First-principles data

| compound | symmetry | system | method | remark | result |
|---|---|---|---|---|---|
| InGaZnO4 | P2/m | interstitial F next to interstitial F, with its cations ordered, in its lowest form at each charge | DFT (r2SCAN) | not checked against measurements | lowest principal value of the elastic dipole (positive if it expands the crystal) (charge -2, Fermi level at the valence band top) 2.8 eV; middle principal value of the elastic dipole (positive if it expands the crystal) (charge -2, Fermi level at the valence band top) 19.4 eV; highest principal value of the elastic dipole (positive if it expands the crystal) (charge -2, Fermi level at the valence band top) 27.7 eV |
| α-quartz SiO2(10-10) with 7.6 vicinal silanols per nm² | - | band of the bend of OH bonded to Si (mixed with the motion of the slab's own bonds; 10 modes per cell), cell area 1.3 nm² | r2SCAN+rVV10 | such values missed their lab check in r2SCAN+rVV10 | harmonic wavenumber (intensity-weighted mean) 1037 cm-1; harmonic wavenumber with D in place of H 796 cm-1 |
| HCOOH* dissociation to COOH* + H* on Cl/Mo(110) with 5.3 Cl atoms/nm² | - | surface cell area 1.12 nm² | optB88-vdW//rev-vdW-DF2 | the same calculation in rev-vdW-DF2 missed its lab check on clean surfaces' barriers; the layer rearranges into a higher form than its reference, and a lower one may exist; the barrier may be too high, as the path starts above the reactants' lowest state | activation barrier from the adsorbed reactant 0.42 eV |
| reaction Ru(EtCp)(dmpd)* → Ru(CH3C(CH)CHC(CH2)CH3)(EtCp)* + H* on Ru(0001) precovered with 1.3 dmpd per nm² | - | 1.59 nm² cell, dmpd: 2,4-dimethylpentadienyl | harmonic transition-state theory on r2SCAN+rVV10//rev-vdW-DF2 | the same calculation in rev-vdW-DF2 missed its lab check on clean surfaces' barriers; may be too fast, as any rise to the separated fragments isn't counted | log10 of the forward rate constant in s⁻¹ (200 °C) 8.2; log10 of the forward rate constant in s⁻¹ (300 °C) 8.9; log10 of the forward rate constant in s⁻¹ (400 °C) 9.5 |
| monoclinic HfO2 | P21/c | C on Hf's site, charge -4, C relaxed off the site, like an interstitial beside a vacancy, no free-carrier scattering, averaged over directions | PBEsol (partly with r2SCAN force constants) + T-matrix and Boltzmann transport | the same calculation in r2SCAN missed its lab check on dopants that give free carriers; the defect's scattering is probably a little low; the host's anharmonic force constants fit less well than usual | lattice thermal conductivity at 300 K (1e17 defects/cm³) 13.1 W/(m K); lattice thermal conductivity at 300 K (1e18 defects/cm³) 13.0 W/(m K); lattice thermal conductivity at 300 K (1e19 defects/cm³) 12.2 W/(m K); lattice thermal conductivity at 300 K (1e20 defects/cm³) 8.34 W/(m K); lattice thermal conductivity at 300 K (1e21 defects/cm³) 3.56 W/(m K) |
| Si | Fd-3m | Cl interstitial at the interstitial-type Frank partial dislocation, Burgers vector 1/3⟨111⟩, line along ⟨110⟩, fault plane (111), core structure: 5/7 ring, with every atom fourfold, one defect per 15.4 Å of line | HSE06 on r2SCAN geometries | the same calculation in r2SCAN missed its lab check | binding energy to the dislocation (positive if they attract, charge +1) 2.16 eV |